Calculated properties

Calculations on Co2Ag2Cu3 (space group Cm) with r2SCAN meta-GGA yield a DOS within ~0.4 eV of EF of 0.520 states/eV per atom, a spin polarization near the Fermi level of -50.33 % and a maximum atom-resolved spin moment of 1.981 Bohr magnetons. Calculations on ordered InTe0.5Se0.5 (space group R-3m) with GAM yield a ΔEf of -0.15 eV atom⁻¹. Calculations on the (10-10) surface of HgBi2 (space group P-3m1) (11.7 Å film) with r2SCAN meta-GGA yield a DOS within ~0.2 eV of EF of 0.489 states/eV per atom. With r2SCAN+D3(BJ), we obtain for a Bi atom occupying a Si lattice site (BiSi) in InSiTe3 (space group P-31m) (8.33% Bi) an a-axis length of 7.125 Å, a unit-cell edge length c of 7.216 Å, an avg. dopant–NN distance (4 neighbors) of 2.852 Å and a volume change per atom of 1.463 %. With r2SCAN+rVV10, we obtain for the (110) surface of Mn4Co3Ni (space group P4/mmm) (10.0 Å film) a DOS within ~0.2 eV of EF of 0.608 states/eV per atom, a spin polarization near the Fermi level of 39.76 % and a maximum atom-resolved spin moment of 3.829 Bohr magnetons. Calculations on InSnSb (space group P63mc) with HSE06 hybrid DFT yield a DOS within ~0.2 eV of EF of 0.359 states/eV per atom. With r2SCAN meta-GGA, we obtain for VInO3 (space group R3c) a lowest photon energy hν with α ≥ 10 μm⁻¹ of 2.898 eV, a reflectivity at 589 nm of 15.75 %, a n at 589 nm of 2.314, an imaginary refractive index (589 nm) of 0.060, a n at 193 nm of 2.320 and an imaginary refractive index (193 nm) of 1.316. Calculations on SrTa4O11 (space group P6322) with optB86b-vdW yield a calculated largest energy gap near the Fermi level of 3.606 eV and a calculated occupied-unoccupied gap of 3.606 eV. Calculations on a Ni atom occupying an In lattice site (NiIn) (4-fold site) in In3S4 (space group Fd-3m) (16.7% Ni) with r2SCAN meta-GGA yield a DOS within ~0.4 eV of EF of 0.234 states/eV per atom, a spin polarization near the Fermi level of -93.99 %, a total spin moment ms of the cell of 1.016 Bohr magnetons and a maximum atom-resolved spin moment of 0.914 Bohr magnetons. With DFT-LDA, we obtain for a 2D sheet of Bi4Sb2Se4Te5 (space group Cm) (1 layer) (remark: doubtful) an electron affinity (EA) of 4.74 eV. Calculations on SrCa2Al (space group P4mm) with SevenNet-0 (machine-learned potential) yield a Hill-averaged shear modulus GH of 7.45 GPa, a Young's modulus E in the Hill approximation of 19.84 GPa, an elastic stiffness constant C11 of 26.58 GPa, an elastic stiffness constant C12 of 15.37 GPa, an elastic stiffness constant C13 of 17.36 GPa and an elastic stiffness constant C33 of 24.22 GPa. Calculations on the (100) surface of IrCo2 (space group C2/m) (8.9 Å film) with DFT (PBEsol) yield a DOS within ~0.2 eV of EF of 1.238 states/eV per atom, a spin polarization near the Fermi level of -21.41 % and a maximum atom-resolved spin moment of 1.891 Bohr magnetons.